First-principles data

## Na2H4NiSe2O10 (P-1, triclinic)
r2SCAN0 results
total magnetic moment per atom: 0.11 μB per atom

## Sr2MnO3Cl (P4/nmm), spins alternating (100) planes
DFT-LDA results
total magnetic moment per atom: 0.00 μB per atom

## NaLaFeTaO6 (F-43m)
PBEsol+U results
total magnetic moment per atom: 0.50 μB per atom

## Ba2TiMnO6 (P4/mmm)
DFT (PBE) results
remark: not the ground state
total magnetic moment per atom: 0.30 μB per atom

## CoAl (cobalt aluminide) (P2/m, monoclinic)
r2SCAN meta-GGA results
total magnetic moment per atom: 0.33 μB per atom

## HgMnS2 (Cm, monoclinic), biaxially strained by -0.8% in the (001) plane
DFT (PBE) results
total magnetic moment per atom: 0.00 μB per atom

## Sr2FeO3Cl (P4/nmm), spins ferromagnetic
r2SCAN meta-GGA results
total magnetic moment per atom: 0.68 μB per atom

## Mn3PtAu2Sb3 (P3m1), on the lattice of Mn3PtNi2Sb3
r2SCAN meta-GGA results
total magnetic moment per atom: 1.52 μB per atom

## SrBaRhO4 (I4mm, tetragonal), biaxially strained by -1.2% in the (001) plane
DFT (PBE) results
remark: doubtful
total magnetic moment per atom: 0.13 μB per atom

## FeCoSn2 (P2/m, monoclinic)
DFT-LDA results
total magnetic moment per atom: 0.33 μB per atom

## TiMo3Co8 (P-4m2), +1% biaxial strain in the (001) plane
DFT (PBEsol) results
total magnetic moment per atom: 0.32 μB per atom

## SrMgMn2O5 (Pmmm, orthorhombic)
DFT (PBE) results
remark: not the ground state
total magnetic moment per atom: 0.76 μB per atom

## Fe2PtPd (Cmcm, orthorhombic)
optB88-vdW results
total magnetic moment per atom: 1.66 μB per atom

## PdNi (P-6m2, hexagonal)
SCAN results
remark: doubtful: the cells may be in different spin or electronic states, so their differences needn't come from the stated change
total magnetic moment per atom: 0.62 μB per atom

## MgGe2TiTe5 (P3m1), +1.5% shear strain between [1-100] and [0001]
LAK results
total magnetic moment per atom: 0.03 μB per atom

## VPBr, freestanding sheet, biaxial in-plane strain ε = +2%
r2SCAN meta-GGA results
remark: doubtful
total magnetic moment per atom: 0.19 μB per atom

## NiTe (nickel(II) telluride) (P6_3/mmc, hexagonal), lattice parameters set to TiTe values
DFT-LDA results
total magnetic moment per atom: 0.00 μB per atom

## Zr2VWSe8, freestanding sheet
DFT (PBEsol) results
remark: not the ground state; doubtful
total magnetic moment per atom: 0.15 μB per atom

## CePdBi (F-43m, cubic)
r2SCAN meta-GGA results
total magnetic moment per atom: 0.33 μB per atom

## HfTiMoS6, sheet
DFT (PBE) results
total magnetic moment per atom: 0.18 μB per atom

## Ru3CoNi4 (P2/m), +3.38% shear strain between [001] and [010]
DFT (PBE) results
total magnetic moment per atom: 0.39 μB per atom

## GdYPt2Bi2 (R3m, rhombohedral)
HSE06 hybrid DFT results
total magnetic moment per atom: 1.17 μB per atom

## Hg2CrOF5 (P3_1, trigonal)
PBE+U results
total magnetic moment per atom: 0.33 μB per atom

## MnFeGe (P6_3/mmc, hexagonal), +1% (0001) biaxial strain, out-of-plane dimension fixed
DFT (PBEsol) results
total magnetic moment per atom: 0.94 μB per atom